Calculated properties

compound	space group	theory	ΔHf [eV per atom]
C12H11ClN4O	P-1	r²SCAN+rVV10	-0.10
SrNi2Pt3	P6/mmm	DFT (r2SCAN)	-0.51
La8Zn2Ga	C2/m	DFT (r2SCAN)	-0.23
KCaMoF6	P-31c	r²SCAN+U	-3.32